Calculated properties

Calculations on a bilayer of HfSSe (Se-Hf-S from the bottom) on ZrS2 sliding from AbC AcB to AbC BaC stacking (sites lettered from the bottom, anions in capitals, strained to a common lattice) with HSE06-D3(BJ) on r²SCAN+rVV10 geometries (remark: not checked against measurements) yield a change in electrostatic potential difference across the slab (vacuum above minus vacuum below) of -79.1 mV and a switchable 2D polarization (half the absolute change in out-of-plane dipole moment per unit area) of 0.350 pC/m.

Calculations on a bilayer of GaSe-type GaInS2 (S-In-Ga-S from the bottom) on SnSe2 sliding from AbC AccA to AbC BaaB stacking (atomic planes listed from the bottom, A/B/C for anions, layers strained to share one in-plane unit cell) with HSE06-D3(BJ) on r²SCAN+rVV10 geometries (remark: not checked against measurements) yield a change in electrostatic potential difference across the slab (vacuum above minus vacuum below) of -15.7 mV and a switchable 2D polarization (half the absolute change in out-of-plane dipole moment per unit area) of 0.070 pC/m.

With HSE06-D3(BJ) on r²SCAN+rVV10 geometries, we obtain for the bilayer of MoSSe (Se-Mo-S from the bottom) over MoSSe (S-Mo-Se from the bottom) along the sliding path from AbA BcB to AbA CaC (at 8 GPa vertical pressure, sites listed from the bottom up, capitals for anions) (remark: not checked against measurements) a change in electrostatic potential difference across the slab (vacuum above minus vacuum below) of 214.5 mV and a switchable 2D polarization (half the absolute change in out-of-plane dipole moment per unit area) of 0.950 pC/m.

Calculations on a bilayer of GaSe-type Ga2SSe (Se-Ga-Ga-S from the bottom) on HfS2 sliding from AbC AccA to AbC BaaB stacking (sites lettered from the bottom, anions in capitals, strained to a common lattice) with HSE06-D3(BJ) on r²SCAN+rVV10 geometries (remark: not checked against measurements) yield a change in electrostatic potential difference across the slab (vacuum above minus vacuum below) of -43.4 mV and a switchable 2D polarization (half the absolute change in out-of-plane dipole moment per unit area) of 0.192 pC/m.